aqueous half-reaction [VOF2(OH)(H2O)2] + e⁻ ⇌ [VOF2(OH)(H2O)]⁻ + H2O
functional: ωB97M-V/SMD//B3LYP-D4 with 12 explicit outer waters
remark: the method's mean absolute error on like measurements is 0.19 V; a species may have a lower form
standard electrode potential vs SHE: 1.10 V

aqueous half-reaction [MoOF5]⁻ + e⁻ ⇌ [MoOF5]²⁻
functional: r2SCAN-D4/SMD//B3LYP-D4 with 12 explicit outer waters
remark: the method's mean absolute error on like measurements is 0.30 V
standard electrode potential vs SHE: 0.58 V

2-electron reduction of aqueous [SbF2(OH)4]⁻ to [SbF2(OH)2]⁻ with uptake of 2 H⁺ and loss of 2 H2O
functional: r2SCAN-D4/SMD//B3LYP-D4 with 12 explicit outer waters
remark: the method's mean absolute error on like measurements is 0.30 V
standard electrode potential vs SHE: 0.41 V

the aqueous half-reaction [MoCl3(OH)(H2O)2] + e⁻ ⇌ [MoCl3(OH)(H2O)2]⁻
functional: r2SCAN-D4/SMD//B3LYP-D4 with no outer waters and a literature proton hydration energy
remark: the same calculation in ωB97M-V/SMD missed its lab check; the method's mean absolute error on like measurements is 0.26 V
standard electrode potential vs SHE: -0.22 V

half-reaction [Ru(OH)2(H2O)4]⁺(aq) + H⁺(aq) + e⁻ → [Ru(OH)(H2O)5]⁺(aq)
functional: PBE0-D3(BJ)/SMD//B3LYP-D4 with no outer waters
remark: the same calculation in ωB97M-V/SMD missed its lab check; the method's mean absolute error on like measurements is 0.38 V
standard electrode potential vs SHE: -0.13 V

aqueous half-reaction [VO(OH)(H2O)4]²⁺ + H⁺ + e⁻ ⇌ [VO(H2O)5]²⁺
functional: LC-ωPBE-D3(BJ)/SMD//B3LYP-D4 with no outer waters
remark: the same calculation in ωB97M-V/SMD missed its lab check; the method's mean absolute error on like measurements is 0.44 V
standard electrode potential vs SHE: 1.84 V

aqueous half-reaction [VCl(H2O)5]²⁺ + e⁻ ⇌ [VCl(H2O)5]⁺
functional: r2SCAN-D4/SMD//B3LYP-D4 with 12 explicit outer waters
remark: the method's mean absolute error on like measurements is 0.30 V
standard electrode potential vs SHE: -0.34 V

aqueous half-reaction [SeO3(OH)]⁻ + 2 H⁺ + 2 e⁻ ⇌ [SeO2(OH)]⁻ + H2O
functional: ωB97M-V/C-PCM//B3LYP-D4 with no outer waters
remark: the same calculation in ωB97M-V/SMD missed its lab check
standard electrode potential vs SHE: 0.87 V

the aqueous half-reaction [SnCl3(OH)3]²⁻ + 2 H⁺ + 2 e⁻ ⇌ [SnCl3(OH)]²⁻ + 2 H2O
functional: PBE0-D3(BJ)/SMD//B3LYP-D4 with 12 explicit outer waters
remark: the method's mean absolute error on like measurements is 0.19 V; a species often fell apart among outer waters
standard electrode potential vs SHE: 0.30 V

aqueous half-reaction [SnCl2(OH)4]²⁻ + 2 H⁺ + 2 e⁻ ⇌ [SnCl2(OH)2]²⁻ + 2 H2O
functional: ωB97M-V/SMD//B3LYP-D4 with no outer waters
remark: this method missed its lab check; the method's mean absolute error on like measurements is 0.49 V
standard electrode potential vs SHE: 0.16 V

aqueous half-reaction [Sn(OH)2(H2O)4]²⁺ + 2 e⁻ ⇌ [Sn(OH)2(H2O)] + 3 H2O
functional: ωB97M-V/SMD//B3LYP-D4 with no outer waters and a literature proton hydration energy
remark: this method missed its lab check; the method's mean absolute error on like measurements is 0.49 V
standard electrode potential vs SHE: 0.56 V

aqueous half-reaction [Sn(OH)3(H2O)3]⁺ + 2 H⁺ + 2 e⁻ ⇌ [Sn(OH)(H2O)3]⁺ + 2 H2O
functional: LC-ωPBE-D3(BJ)/SMD//B3LYP-D4 with no outer waters
remark: the same calculation in ωB97M-V/SMD missed its lab check; the method's mean absolute error on like measurements is 0.44 V
standard electrode potential vs SHE: 0.29 V

the aqueous half-reaction [Au(OH)2(H2O)2]⁺ + 2 e⁻ ⇌ [Au(OH)2]⁻ + 2 H2O
functional: r2SCAN-D4/SMD//B3LYP-D4 with 12 explicit outer waters
remark: the method's mean absolute error on like measurements is 0.30 V
standard electrode potential vs SHE: 0.73 V

aqueous half-reaction [RuO3(OH)(H2O)] + e⁻ ⇌ [RuO3(OH)(H2O)]⁻
functional: r2SCAN-D4/SMD//B3LYP-D4 with 12 explicit outer waters
remark: the method's mean absolute error on like measurements is 0.30 V; spin-contaminated
standard electrode potential vs SHE: 1.13 V

the aqueous half-reaction [NiF2(H2O)4]⁺ + e⁻ ⇌ [NiF2(H2O)4]
functional: r2SCAN-D4/SMD//B3LYP-D4 with no outer waters and a literature proton hydration energy
remark: the same calculation in ωB97M-V/SMD missed its lab check; the method's mean absolute error on like measurements is 0.26 V
standard electrode potential vs SHE: 1.61 V

aqueous half-reaction [Ru(C3H4N2)(H2O)5]³⁺ + e⁻ ⇌ [Ru(C3H4N2)(H2O)5]²⁺, ligand, in any protonation state: pyrazole
functional: r2SCAN-D4/SMD//B3LYP-D4 with 12 explicit outer waters
remark: the method's mean absolute error on like measurements is 0.30 V
standard electrode potential vs SHE: -0.02 V

aqueous half-reaction [MoOF(OH)4]²⁻ + H⁺ + e⁻ ⇌ [MoF(OH)5]²⁻
functional: ωB97M-V/SMD//B3LYP-D4 with no outer waters
remark: this method missed its lab check; the method's mean absolute error on like measurements is 0.49 V
standard electrode potential vs SHE: -0.28 V

aqueous half-reaction [MoOF3(OH)2]²⁻ + H⁺ + e⁻ ⇌ [MoF3(OH)3]²⁻
functional: PBE0-D3(BJ)/SMD//B3LYP-D4 with 12 explicit outer waters
remark: the method's mean absolute error on like measurements is 0.19 V; a species may have a lower form
standard electrode potential vs SHE: -0.21 V

aqueous half-reaction [Cu(OH)2(H2O)3] + e⁻ ⇌ [Cu(OH)2]⁻ + 3 H2O
functional: PBE0-D3(BJ)/SMD//B3LYP-D4 with no outer waters and a literature proton hydration energy
remark: the same calculation in ωB97M-V/SMD missed its lab check; the method's mean absolute error on like measurements is 0.38 V
standard electrode potential vs SHE: 0.36 V

aqueous half-reaction [Sb(OH)4(H2O)2]⁺ + 2 H⁺ + 2 e⁻ ⇌ [Sb(OH)2(H2O)2]⁺ + 2 H2O
functional: ωB97M-V/C-PCM//B3LYP-D4 with no outer waters
remark: the same calculation in ωB97M-V/SMD missed its lab check
standard electrode potential vs SHE: 0.82 V

aqueous half-reaction [Co(C3H4N2)(H2O)5]³⁺ + e⁻ ⇌ [Co(C3H4N2)(H2O)5]²⁺, ligand, in any protonation state: imidazole
functional: ωB97M-V/SMD//B3LYP-D4 with 12 explicit outer waters
remark: the method's mean absolute error on like measurements is 0.19 V; a ligand is largely a radical, so the oxidation state is only formal; a species may have a lower form
standard electrode potential vs SHE: 2.10 V

aqueous half-reaction [Cr(OH)3(H2O)3] + H⁺ + e⁻ ⇌ [Cr(OH)2(H2O)3] + H2O
functional: LC-ωPBE-D3(BJ)/SMD//B3LYP-D4 with no outer waters
remark: the same calculation in ωB97M-V/SMD missed its lab check; the method's mean absolute error on like measurements is 0.44 V
standard electrode potential vs SHE: -0.20 V

aqueous half-reaction [Cu(OH)3(H2O)] + e⁻ ⇌ [Cu(OH)3(H2O)]⁻
functional: PBE0-D3(BJ)/SMD//B3LYP-D4 with no outer waters and a literature proton hydration energy
remark: the same calculation in ωB97M-V/SMD missed its lab check; the method's mean absolute error on like measurements is 0.38 V
standard electrode potential vs SHE: 1.20 V

the aqueous half-reaction [Mn(OH)3(H2O)3] + H⁺ + e⁻ ⇌ [Mn(OH)2(H2O)3] + H2O
functional: LC-ωPBE-D3(BJ)/SMD//B3LYP-D4 with no outer waters
remark: the same calculation in ωB97M-V/SMD missed its lab check; the method's mean absolute error on like measurements is 0.44 V
standard electrode potential vs SHE: 0.72 V